According to rev-vdW-DF2, the band of the O-H stretch of weakly hydrogen-bonded OH bonded to Si (the 3rd highest in wavenumber of 3 such; one mode per cell) at the reacting site after the step Zr-O-H* + HfCl4 → Zr-O-HfCl3* + HCl (earlier: ZrCl4 binds at O-H and loses Cl as HCl, then H2O replaces the grafted group's Cl with OH, releasing HCl (three times)) on α-cristobalite SiO2(101) with 4.9 single silanols per nm² (1.6 nm² cell) (remark: not checked against measurements; the product may have lower forms) has an I_IR per cell (E ⊥ surface) of 180 km/mol.